First-principles data

[DFT (r2SCAN)] CaPdAl (Cmcm, no. 63): magnetic moment = 0.00 μ_B/atom
[DFT (r2SCAN)] Ga2(CN2)3 (R-3c, no. 167): magnetic moment = 0.00 μ_B/atom
[DFT (r2SCAN)] CdBe(SCN)4 (C2, no. 5): magnetic moment = 0.00 μ_B/atom
[DFT (r2SCAN)] NaLiHg2 (P4/mmm, no. 123): magnetic moment = 0.00 μ_B/atom
[BEEF-vdW] Ba2(O2)F2 (C2/m, no. 12): magnetic moment = 0.00 μ_B/atom
[r²SCAN+rVV10] SrGa2I4 (C2/m, no. 12): magnetic moment = 0.00 μ_B/atom
[DFT-PBEsol] CaIrSb (F-43m, no. 216): magnetic moment = 0.00 μ_B/atom
[DFT (r2SCAN)] ThCu2Sn2 (P4/nmm, no. 129): magnetic moment = 0.00 μ_B/atom